{"compound": "tetragonal V2Fe2PtNi3", "space_group": "I4mm", "system": "constrained to the Mn2Fe2PtNi3 lattice", "method": "r²SCAN", "remark": "doubtful: it relaxed to a cell whose proportions differ from the given one's by over 8%", "average DOS within approximately ±0.2 eV of the Fermi level [states/eV per atom]": 0.900, "spin polarization near EF [%]": -0.73, "G_Hill [GPa]": 66.63, "Hill Young's modulus EH [GPa]": 174.7, "elastic tensor component C11 [GPa]": 199.3, "elastic tensor component C12 [GPa]": 92.12}
{"compound": "orthorhombic IrCoRhAl4", "space_group": "Amm2", "method": "LDA", "average DOS within approximately ±0.2 eV of the Fermi level [states/eV per atom]": 0.425}
{"compound": "cubic NaPbMnH6", "space_group": "F-43m", "method": "r²SCAN", "average DOS within approximately ±0.2 eV of the Fermi level [states/eV per atom]": 0.323, "spin polarization near EF [%]": -99.98, "highest spin magnetic moment among all atomic sites [μ_B]": 2.276}
{"compound": "tetragonal Mn2Co4GeSb", "space_group": "P4/mmm", "method": "r²SCAN", "average DOS within approximately ±0.2 eV of the Fermi level [states/eV per atom]": 0.239, "spin polarization near EF [%]": 91.44, "highest spin magnetic moment among all atomic sites [μ_B]": 3.552}
{"compound": "CaCuO2", "space_group": "Cmmm", "system": "-1.5% biaxial strain in the (010) plane", "method": "OFR2", "average DOS within approximately ±0.2 eV of the Fermi level [states/eV per atom]": 0.271}
{"compound": "tetragonal Ga2AlP2As", "space_group": "I4/mmm", "system": "constrained to the In2AlP2As lattice", "method": "LDA", "average DOS within approximately ±0.2 eV of the Fermi level [states/eV per atom]": 0.573}
{"compound": "Co4Au5In", "space_group": "P4/mmm", "method": "LDA", "average DOS within approximately ±0.2 eV of the Fermi level [states/eV per atom]": 1.233, "spin polarization near EF [%]": -71.83, "highest spin magnetic moment among all atomic sites [μ_B]": 1.579}
{"compound": "Ti2CoAl4", "space_group": "Cm", "method": "r2SCAN+rVV10", "average DOS within approximately ±0.2 eV of the Fermi level [states/eV per atom]": 0.661}
{"compound": "monoclinic Ta2Se3", "space_group": "P21/m", "system": "under biaxial strain of +1.5% in the (100) plane", "method": "HISS", "average DOS within approximately ±0.2 eV of the Fermi level [states/eV per atom]": 0.234, "ΔE vs. the undeformed cell [meV per atom]": 5.677, "average of the two in-plane principal stresses (tension taken as positive) [GPa]": 2.865}
{"compound": "monoclinic Hf4Mo3", "space_group": "C2/m", "method": "r2SCAN-L", "average DOS within approximately ±0.2 eV of the Fermi level [states/eV per atom]": 1.142}
{"compound": "monoclinic Ti2ReSSe5", "space_group": "Cm", "method": "vdW-DF", "average DOS within approximately ±0.2 eV of the Fermi level [states/eV per atom]": 0.851}
{"compound": "tetragonal Mn7Ga", "space_group": "I4/mmm", "method": "rMS-RPBEl", "average DOS within approximately ±0.2 eV of the Fermi level [states/eV per atom]": 0.810, "spin polarization near EF [%]": 39.09, "highest spin magnetic moment among all atomic sites [μ_B]": 1.917}
{"compound": "cubic In7Te", "space_group": "Fm-3m", "system": "+1.5% axial strain in the [110] direction", "method": "r2SCAN+SOC", "remark": "doubtful: the k-mesh, or the interpolation on it, may be too coarse", "average DOS within approximately ±0.2 eV of the Fermi level [states/eV per atom]": 0.359}
{"compound": "tetragonal AgCuPS4", "space_group": "I-4", "method": "r²SCAN", "average DOS within approximately ±0.2 eV of the Fermi level [states/eV per atom]": 0.666}
{"compound": "cubic CaNbS3", "space_group": "Pm-3m", "method": "PBEsol", "average DOS within approximately ±0.2 eV of the Fermi level [states/eV per atom]": 0.279}
{"compound": "hexagonal MnCrP2", "space_group": "P63/mmc", "system": "constrained to the MnWP2 lattice", "method": "PBEsol+SOC", "average DOS within approximately ±0.2 eV of the Fermi level [states/eV per atom]": 0.697, "highest spin magnetic moment among all atomic sites [μ_B]": 1.919, "largest single-atom μ_orb (magnitude) [μ_B]": 0.003}
{"compound": "orthorhombic CeGa", "space_group": "Cmcm", "system": "under biaxial strain of -2% in the (001) plane", "method": "LDA+SOC", "average DOS within approximately ±0.2 eV of the Fermi level [states/eV per atom]": 4.046, "highest spin magnetic moment among all atomic sites [μ_B]": 0.525, "largest single-atom μ_orb (magnitude) [μ_B]": 0.340}
{"compound": "rhombohedral CdRhF6", "space_group": "R-3", "method": "vdW-DF-C09", "average DOS within approximately ±0.2 eV of the Fermi level [states/eV per atom]": 0.797, "spin polarization near EF [%]": -86.06, "highest spin magnetic moment among all atomic sites [μ_B]": 0.565}
{"compound": "GaPbBi2", "space_group": "Fm-3m", "method": "PBEsol", "remark": "doubtful", "average DOS within approximately ±0.2 eV of the Fermi level [states/eV per atom]": 0.659, "Fermi velocity averaged over the Fermi surface [10⁵ m/s]": 9.365}
{"compound": "orthorhombic ZrSc2Pt3In3", "space_group": "Amm2", "method": "r2SCAN+D3(BJ)", "average DOS within approximately ±0.2 eV of the Fermi level [states/eV per atom]": 0.507}
{"compound": "rhombohedral RbIn2TiCl6", "space_group": "R3", "system": "under biaxial strain of -0.75% in the (0001) plane", "method": "r²SCAN", "average DOS within approximately ±0.2 eV of the Fermi level [states/eV per atom]": 0.494, "spin polarization near EF [%]": 100, "highest spin magnetic moment among all atomic sites [μ_B]": 0.821}
{"compound": "TaSe2", "space_group": "Fmm2", "system": "+1% biaxial strain in the (010) plane", "method": "optB88-vdW", "average DOS within approximately ±0.2 eV of the Fermi level [states/eV per atom]": 0.866, "Fermi velocity averaged over the Fermi surface [10⁵ m/s]": 2.427, "ΔE vs. the undeformed cell [meV per atom]": 2.919, "average of the two in-plane principal stresses (tension taken as positive) [GPa]": 1.938}
{"compound": "monoclinic Ba4MgAgSn4", "space_group": "Cm", "system": "applied [100]–[010] shear of +6.75%", "method": "vdW-DF2", "average DOS within approximately ±0.2 eV of the Fermi level [states/eV per atom]": 0.475}
{"compound": "orthorhombic NiAg5", "space_group": "Cmmm", "method": "PBEsol", "average DOS within approximately ±0.2 eV of the Fermi level [states/eV per atom]": 0.365, "G_Hill [GPa]": 38.21, "Hill Young's modulus EH [GPa]": 104.5, "Poisson's ratio (Voigt–Reuss–Hill average)": 0.367, "aggregate compressional wave velocity VP [km s⁻¹]": 4.142, "transverse elastic wave velocity in the polycrystal [km s⁻¹]": 1.897}